DFT results

compound	symmetry	functional	result
GdYCu2O2Te2	P4mm	r2SCAN with spin–orbit coupling	magnetocrystalline anisotropy K 0.14 MJ/m³; magnetic anisotropy ΔE 0.13 meV per magnetic atom
ordered Mg0.2Cd0.8S	No. 160	r2SCAN with spin–orbit coupling	900 K thermoelectric power (TEP) without doping -760 uV/K